formula & symmetry & case & theory & result \\
\hline
pyrochlore lanthanum stannate & - & - & DFT-HSE06 & net moment 0.00 μB/atom \\
Y-Hf-Sn compound YHfSn & I4/mmm & - & DFT-PBEsol & density 8.62 g/cm³; energy above competing phases 47 meV/atom; states at Fermi level 1.47 per eV per atom \\
Mo-Rh compound Mo3Rh & Pm-3n & (100)-oriented surface, another cut & DFT-r2SCAN & surface energy 2.96 J/m2 \\
Ti2SiN (10-10) surface & P63/mmc & slab: large & RPBE & adsorption energy of H by RPBE -0.107 eV \\
Y3IrO (yttrium iridium oxide) & Cmcm & (010)-oriented surface & r2SCAN+rVV10 & work function 3.21 eV \\
Pb2La2O7 (lead lanthanum oxide) & Fd-3m & - & DFT-r2SCAN & density 8.00 g/cm³; energy above competing phases -112 meV/atom; cohesive energy 5.36 eV/atom \\
FeCoSi2 (iron cobalt silicide) & P21 & (10-1)-oriented surface, slab: large & DFT-r2SCAN & adsorption energy of H2O by r2SCAN -0.29 eV; adsorption energy of NH3 by r2SCAN -0.72 eV; adsorption energy of H2O less that of NH3 by r2SCAN 0.428 eV \\
IrCeGeO & P4/nmm & - & DFT-r2SCAN & density 10.09 g/cm³; energy above competing phases -12 meV/atom; cohesive energy 6.43 eV/atom; states at Fermi level 0.55 per eV per atom \\